{"compound": "cubic Cu", "space_group": "Fm-3m", "system": "tin impurity atom on the (111) facet, stepped (557) surface, no reconstruction, close-packed A steps separated by 12.4 Å terraces, one topmost-layer Cu replaced by Sn every 7.6 Å along the bottom of the step", "method": "DFT (PBEsol)", "Δz above the unrelaxed step-edge atoms [Å]": -1.53, "lateral position relative to the bulk-terminated step edge (lower-terrace side positive) [Å]": 1.64, "shortest Sn-Cu interatomic distance [Å]": 2.52}
{"compound": "cubic Mo", "space_group": "Im-3m", "system": "copper impurity atom on the (110) facet, surface: vicinal (5 4 -1), unreconstructed, step direction: [1-11], terrace width: 11.5 Å, line density: 1 Cu per 8.1 Å of step, site: step foot, top layer, substituting Mo", "method": "DFT (PBEsol)", "Δz above the unrelaxed step-edge atoms [Å]": -2.15, "lateral position relative to the bulk-terminated step edge (lower-terrace side positive) [Å]": 1.40, "shortest Cu-Mo interatomic distance [Å]": 2.69}
{"compound": "cubic Ag", "space_group": "Fm-3m", "system": "Cl adatom on the (111) surface, Cl at the A-type step, bound to 2 step-edge Ag, unreconstructed vicinal (557) surface, terrace width 14.1 Å, one Cl per 8.6 Å of step length", "method": "DFT (PBEsol)", "Δz above the unrelaxed step-edge atoms [Å]": 1.62, "lateral position relative to the bulk-terminated step edge (lower-terrace side positive) [Å]": 0.90, "shortest Cl-Ag interatomic distance [Å]": 2.45}
{"compound": "cubic Pd", "space_group": "Fm-3m", "system": "indium impurity atom on the (111) facet, substitutional In in the topmost Pd layer at the base of a close-packed step (type B, triangular microfacet), In–In spacing 8.2 Å along the step, unreconstructed vicinal (332) with 12.7 Å terraces", "method": "DFT (PBEsol)", "Δz above the unrelaxed step-edge atoms [Å]": -2.08, "lateral position relative to the bulk-terminated step edge (lower-terrace side positive) [Å]": 0.90, "shortest In-Pd interatomic distance [Å]": 2.70}
{"compound": "hexagonal Ru", "space_group": "P63/mmc", "system": "N adatom on the (0001) surface, dense-packed B step with triangular microfacets, non-reconstructed (01-19) vicinal with an A-B-A-B step sequence and 10.5 Å mean step spacing, step-site N* bound to 1 Ru_edge, one every 8.1 Å of step", "method": "DFT (PBEsol)", "Δz above the unrelaxed step-edge atoms [Å]": 1.49, "lateral position relative to the bulk-terminated step edge (lower-terrace side positive) [Å]": 0.84, "shortest N-Ru interatomic distance [Å]": 1.64}
{"compound": "cubic Rh", "space_group": "Fm-3m", "system": "O adatom on the (111) surface, O adsorbed in a threefold fcc hollow at the close-packed B step (triangular microfacet), coordinated to 2 Rh in the terrace and 1 at the step base, one adsorbate every 8.0 Å along the step, unreconstructed stepped (332) with 12.3 Å wide terraces", "method": "DFT (PBEsol)", "Δz above the unrelaxed step-edge atoms [Å]": -0.90, "lateral position relative to the bulk-terminated step edge (lower-terrace side positive) [Å]": 2.42, "shortest O-Rh interatomic distance [Å]": 1.98}
{"compound": "cubic Ni", "space_group": "Fm-3m", "system": "cadmium impurity atom on the (111) facet, surface: vicinal (332) (unreconstructed), step: B (close-packed, triangular microfacet), terrace width: 11.3 Å, line density: 1 Cd/7.3 Å of step, site: substitutional Cd_Ni in the step edge", "method": "DFT (PBEsol)", "Δz above the unrelaxed step-edge atoms [Å]": 0.32, "lateral position relative to the bulk-terminated step edge (lower-terrace side positive) [Å]": 0.22, "shortest Cd-Ni interatomic distance [Å]": 2.57}
{"compound": "Pt", "space_group": "Fm-3m", "system": "adsorbed atomic H on the (111) surface, unreconstructed, with the B step (close-packed, with a triangular microfacet), on the vicinal (332) surface with terraces 12.8 Å wide, one H per 8.3 Å of step, with H at the step, in an fcc hollow, bonded to 2 Pt of the terrace and 1 Pt of the step's foot", "method": "DFT (PBEsol)", "Δz above the unrelaxed step-edge atoms [Å]": -1.26, "lateral position relative to the bulk-terminated step edge (lower-terrace side positive) [Å]": 2.61, "shortest H-Pt interatomic distance [Å]": 1.84}